formula  system  functional  remark  result
bixbyite yttrium oxide  nearest-neighbor N_O–N_O pair, charge +2, spin 1, about C2 symmetry  DD-PBE0 on HSE06 geometries  -  net spin on all the N atoms 1.72 electrons; net spin on all the O atoms 0.09 electrons; net spin on all the Y atoms 0.18 electrons
amorphous InGaZnO4 with a surface OH density of 6.9 nm⁻²  band of the bend of OH bonded to Ga (mixed with the bend of OH bonded to two Zn; one mode per cell) at the reacting site before the step O-SiH2(NEt2)* + H2O → O-SiH2(OH)* + HNEt2 (earlier: SiH2(NEt2)2 binds at O-H and loses NEt2 as HNEt2), 1.2 nm² cell  rev-vdW-DF2  not checked against measurements; one small patch, and a learned potential made the glass  infrared intensity (per cell, field normal to the surface) 4.5 km/mol
(100)-oriented Si0.5Ge0.5 in the 2×1 dimer reconstruction with one chemisorbed Cl at every dimer atom  C atom (bonded to H and 2 C; one of 3 alike) of intact adsorbed pyridine, coverage 0.82 per nm²  r2SCAN on r2SCAN+rVV10 geometries  one random arrangement of the alloy; a bond of the surface opens; less sure, as electrons probably drifted into a level that the hole pulls down  Bader charge of C (with the core hole, counting its charge) -1.24 e; adsorbate's gain of Bader electrons with the core hole (which overstates the charge transfer) 0.27
gas-phase protolysis Sc(Me-amd)Cp2 + CH3OH → Sc(Me-amd)(CH3O)Cp + CpH  Me-amd: N,N'-dimethylacetamidinate  ωB97M-V//ωB97X-D3(BJ)  -  Eckart tunneling factor at the highest transition state (100 °C) 2.3; Eckart tunneling factor at the highest transition state (200 °C) 1.7; Eckart tunneling factor at the highest transition state (300 °C) 1.4; Eckart tunneling factor at the highest transition state (400 °C) 1.3